An O atom (neighbours Ga at 1.84 Å (which has 4 O), Ga at 1.84 Å (4 O), Zn at 2.06 Å (4 O); 2.35 Å from the defect) at an O vacancy (charge +2; the missing O was bonded to 3 Ga and 1 Zn; nearest metals Zn at 2.3 Å, Ga at 2.4 Å, Ga at 2.5 Å, Ga at 2.6 Å and Ga at 3.2 Å) in amorphous Ga-Zn-O with Ga:Zn = 5:1 (broadening = 1 eV, energy calibrated to expt. ZnO peak) was studied in LAK with a full core hole on r2SCAN geometries (remark: not checked against measurements; a learned potential made the glass; includes a lasting rearrangement of the glass), where its oxygen K-edge photoabsorption cross section at peak 1 of 3 equals 1.01 Mb, its peak absorption cross section at the oxygen K edge (2nd peak out of 3) equals 1.13 Mb and its O K-edge absorption cross section at the 3rd of 3 peaks equals 0.38 Mb. An O atom (neighbours Ga at 1.87 Å (which has 4 O), Ga at 1.89 Å (4 O), Zn at 2.08 Å (4 O), Zn at 2.10 Å (4 O)) in amorphous Ga-Zn-O with Ga:Zn = 1:2 (melt-quench model no. 7, without defects, 1 eV smearing, energy calibration from the experimental ZnO peak position) was studied in r2SCAN with half a core hole (remark: not checked against measurements; a learned potential made the glass), where its oxygen K-edge photoabsorption cross section at peak 1 of 4 equals 1.44 Mb, its peak absorption cross section at the oxygen K edge (2nd peak out of 4) equals 1.32 Mb, its O K-edge absorption cross section at the 3rd of 4 peaks equals 0.44 Mb and its O K-edge absorption cross section at the 4th of 4 peaks equals 0.41 Mb. Within LAK with a full core hole on r2SCAN geometries, an O atom (neighbours Zn at 1.84 Å (which has 3 O), Zn at 1.91 Å (4 O), In at 2.02 Å (4 O)) in underdense amorphous InGaZnO4 of density 4.75 g/cm³ (quenched structure 6 without defects, reorganized into a lower-energy form, spectrum broadened by 1 eV, energy scale aligned using the measured ZnO peak) (remark: not checked against measurements; a learned potential made the glass) is found to have an oxygen K-edge photoabsorption cross section at peak 1 of 3 of 1.08 Mb, a peak absorption cross section at the oxygen K edge (2nd peak out of 3) of 0.68 Mb and an O K-edge absorption cross section at the 3rd of 3 peaks of 0.47 Mb.